Computed values

formula	symmetry	theory	remark	result
Li₂Mn₂As₂H	I4/mmm	r2SCAN	-	net magnetic moment μ 0.00 Bohr magnetons per atom
CuIrS2	P1	r2SCAN	-	average Bader volume of Cu 14.4 Å3; average Bader volume of Ir 15.6 Å3; average Bader volume of S 18.5 Å3
Li₄SmY₃Te₈	R-3m	r2SCAN+rVV10 shifted to the HSE06 gap	4f levels left out	calculated absorption onset relative to the band gap 1.21 eV; photon energy hν at the 10 per micron onset of direct absorption 2.83 eV; α_direct at λ = 589 nm 0.072 per μm; ideal solar cell efficiency for a 0.5 μm thick absorber with direct absorption only 6.0 %
SrSc₂Se₄	Pnma	HSE06	-	calculated smallest valence-to-conduction band separation at the same k-point 1.80 eV; calculated Eg (with SOC) 1.72 eV
Pa4OsRh3	Pmm2	r2SCAN	-	average Bader charge of Pa 1.45 e; average Bader charge of Os -1.58 e; average Bader charge of Rh -1.41 e
CoNi2Pt	Cm	r2SCAN	-	plasma energy ħω_p 5.71 eV; Fermi velocity vF (rms) 3.89 ×10⁵ m/s; ρ0 × λ 7.76 ×10⁻¹⁶ Ω m²; plasma frequency along the direction where it is lowest 5.15 eV; largest intraband plasma frequency 6.40 eV; resistivity scaling figure of merit ρλ for the best axis 5.90 ×10⁻¹⁶ Ω m²
Rb3La3PaSe8	R-3m	r2SCAN+rVV10	-	pressure coefficient of the band gap dE_g/dP -64.9 meV/GPa; calculated change in band gap per unit volumetric strain 2.00 eV; calculated derivative of the smallest direct gap with respect to ln V 1.99 eV; slope of ln(magnetic moment) vs. ln(volume) 0.10; B 30.8 GPa
Na₃AgU₂Te₆	C2/m	r2SCAN+rVV10	-	maximum integrated spin magnetization within an atomic sphere 2.25 μ_B